Simulation summary

r²SCAN+rVV10 run on Mo(CO)6 adsorbed on bare bixbyite Y2O3(111), coverage 0.52 per nm², intact finished: shortest bond from adsorbate O to surface Y = 2.38 Å, shortest bond from adsorbate C to surface O = 1.35 Å, largest change in Mo-C bond length on adsorption = 0.204 Å, largest change in C-O bond length on adsorption = 0.110 Å